Computed values

Formula  Space group  Method  r2SCAN-calculated ε_inf
Cs4OCl2  Cmmm  r2SCAN  2.52